Compound & System & Functional & Remark & Result \\
\hline
bare m-HfO2(001) surface & etch step *HfF + HF(g) → *HfF-F + H (on 1 O) (HF splitting its H-F bond; once the site has reacted with 1 HF), A = 1.06 nm² per surface cell & ωB97M-V//r²SCAN+rVV10 & not checked against measurements; the surface is metastable, as it has a lower form & pre-reaction adsorption energy, negative for a bound state -0.33 eV; ΔE from the separated reactants to the product -2.64 eV \\
a-InGaZnO (In:Ga:Zn = 2:2:1) & In atom (bonded to 6 O at 2.06 to 2.36 Å), melt-quench model no. 7, without defects & LAK on r²SCAN geometries & such values missed their lab check, which had only other elements; a learned potential made the glass; the sign means little, as η is near 1 & ¹¹⁵In quadrupolar coupling constant C_Q -281 MHz \\
surface monovacancy on fcc Cu(110) & non-reconstructed surface & r²SCAN + transition-state theory with r²SCAN vibrations & this method missed its lab check on pure metals' adatoms & base-10 logarithm of the defect diffusion coefficient (cm²/s) across [-110] at 300 °C -9.1; log10 of the surface mass-transport diffusion coefficient δD across [-110] in cm³/s at 100 °C -25.6; log10 of the surface mass-transport diffusion coefficient δD across [-110] in cm³/s at 300 °C -19.7; log10 of the surface mass-transport diffusion coefficient δD across [-110] in cm³/s at 400 °C -18.1 \\
gas-phase reaction Al(CH3CH(CH2)CH3)2(CH2CHCH2) → AlH(CH3CH(CH2)CH3)(CH2CHCH2) + CH3C(CH2)CH3 & - & r²SCAN-D4//PBE0-D3(BJ) & the same calculation in ωB97M-V missed its lab check on main-group barriers; a bond opens before this saddle, over an unknown barrier & single-step activation enthalpy at 298 K 101.0 kJ mol⁻¹ \\